At the r2SCAN+rVV10 on rev-vdW-DF2 geometries level, an ordered monolayer of the phosphonic acid C8H19O3P (R-PO(OH)2 → RPO3* + H2, R = octyl) on bare Al(111) substrate (surface density 3.63 molecules per nm², 1 in each cell) (remark: not checked against measurements) shows a work function of the uncoated surface of 4.17 eV.
According to optB88-vdW on rev-vdW-DF2 geometries, an ordered monolayer of the carboxylic acid C7H5F9O2 (R-COOH → RCOO* + ½ H2, R = 1H,1H,2H,2H-perfluorohexyl) on bare Ag(111) (2.32 molecules per nm², 1 per cell) (remark: not checked against measurements; noisy by about 0.05 eV) has a work function of the uncoated surface of 4.79 eV.
According to optB88-vdW on rev-vdW-DF2 geometries, an ordered monolayer of the phosphonic acid C2H7O3P (R-PO(OH)2 → RPO3H* + ½ H2, R = ethyl) on clean (110) facet of NiAl (surface density 3.46 molecules per nm², 2 in each cell) (remark: not checked against measurements; noisy by about 0.05 eV) has a work function of the uncoated surface of 4.89 eV.
At the rev-vdW-DF2 level, an ordered monolayer of the phosphonic acid C18H39O3P (R-PO(OH)2 → RPO3H* + H*, R = octadecyl, H* on a surface anion) on clean (110) facet of RuO₂ (surface density 2.55 molecules per nm², 1 in each cell) (remark: not checked against measurements; r2SCAN+rVV10's magnetism here may be an artefact) shows a work function of the uncoated surface of 5.68 eV.